DFT results

We ran r²SCAN on Sn2Pd3Ba [P6mm] and found that its avg. Bader charge (Ba) is 1.28 e, its avg. Bader charge (Pd) is -0.62 e and its avg. Bader charge (Sn) is 0.29 e.
When Au6MnMg [C2/m] is calculated with r²SCAN, the avg. Bader charge (Mg) is 1.65 e, the avg. Bader charge (Mn) is 1.08 e and the avg. Bader charge (Au) is -0.46 e.